Calculated properties

SG4 run on Y5As3 [P6_3/mcm], substitutional scandium impurity at the yttrium site (15-fold site), 1 of 20 replaced finished: DOS within ~0.4 eV of E_F = 0.728 states/eV per atom
SG4 run on Sr5Ge2Si [I4/mcm], neutral Ge vacancy, 32-atom cell finished: DOS within ~0.4 eV of E_F = 0.437 states/eV per atom
r²SCAN run on RuV12Ge3 [Pmmm] finished: DOS within ~0.4 eV of E_F = 0.936 states/eV per atom
LDA run on PtIrBaS5O [P1] finished: DOS within ~0.4 eV of E_F = 0.622 states/eV per atom, degree of spin polarisation around E_F = -2.16 %, maximum local spin moment = 0.119 Bohr magnetons